Calculated properties

At the EAM (force field) level, orthorhombic Fe4Cu3Pt2 (Imm2) (remark: doubtful: it relaxed to a cell whose proportions differ from the given one's by over 8%; without LO-TO splitting) shows a top zone-centre optical mode of 277 cm^-1.

According to DFT-HSE06, trigonal ZrNb5C4 (P3m1) (remark: without LO-TO splitting) has a top zone-centre optical mode of 647 cm^-1.

At the SevenNet-l3i5 (machine-learned potential) level, rhombohedral MgAl2SnO6 (R3) (remark: without LO-TO splitting) shows a top zone-centre optical mode of 680 cm^-1.

According to PET-OMat-S (machine-learned potential), tetragonal Ge4RuCo4Ni (P4/mmm) (remark: without LO-TO splitting) has a top zone-centre optical mode of 256 cm^-1.

At the DFT-PBEsol level, orthorhombic IrCo2Cu2Al (Imm2) (remark: without LO-TO splitting) shows a top zone-centre optical mode of 357 cm^-1.

According to DFT-PBEsol, monoclinic Y4Ni4Ga (C2/m) (remark: without LO-TO splitting) has a top zone-centre optical mode of 246 cm^-1.

According to HSE06+D3, hexagonal Kr (P6_3/mmc) (uniaxial strain ε = +2% along [1-100]) (remark: without LO-TO splitting) has a top zone-centre optical mode of 38 cm^-1.

At the SevenNet-l3i5 (machine-learned potential) level, cubic CaMgYTaO6 (F-43m) (remark: without LO-TO splitting) shows a top zone-centre optical mode of 866 cm^-1.